HSE06 predicts that vanadium (V, which isn't a vacancy) on B's site in BN (F-43m) (charge +1, spin 1/2, about D2d symmetry, nucleus: B with 4 N at 1.55 to 1.57 Å, 4.44 Å from the atom with the most spin, mean of 8 alike) (remark: in a test radical the isotropic part was over 25% off the all-electron value) has a smallest-magnitude principal value of the ¹¹B hyperfine tensor of 0.02 MHz, an intermediate-magnitude principal value of A(¹¹B) of -0.05 MHz, a principal ¹¹B hyperfine coupling constant with the largest absolute value of 0.82 MHz and a core-polarization correction to the ¹¹B Fermi-contact hyperfine coupling of 0.00 MHz.